Calculated properties

Crystal, System, Theory, Remark, Result
amorphous InGaZnO4, "O atom (bonded to 1 In, 1 Ga and 2 Zn; 2.74 Å from the defect) at an O vacancy (charge +2; the missing O was bonded to 1 In and 3 Zn; nearest metals Zn at 2.0 Å, Zn at 2.1 Å, In at 2.3 Å, Zn at 2.6 Å and In at 3.2 Å)", r²SCAN, "not checked against measurements; a learned potential made the glass; without the cell's charged background, about 0.2 eV higher per unit of positive charge; with the core hole its sign may differ", "initial-state contribution to the O 1s binding energy shift from the average over O atoms in the defect-free film -0.10 eV; O 1s binding energy shift without final-state effects, relative to the same atom in the absence of the defect -0.05 eV"
non-crystalline SiO2 with 4.1 surface OH groups per square nanometer, "reaction O-H* + Ru(cymene)(chd) → O-Ru(chd)(cymene·H)* (Ru(cymene)(chd) = (1,3-cyclohexadiene)(p-cymene)ruthenium) at a full inhibitor layer of (dimethylamino)trimethylsilane (bound by SiMe3(NMe2) + H* → SiC3H9* + C2H7N; 2.8 per nm²), less one molecule per cell,, at a gas pressure of 10 Pa, in a 1.45 nm² simulation cell", transition-state theory on optB88-vdW//r2SCAN+rVV10, not checked against measurements; one patch of a glass that a learned potential made; the slab has a lower form; with estimated vibrations, log10(k/s⁻¹) from the adsorbed state at 250 °C -8.8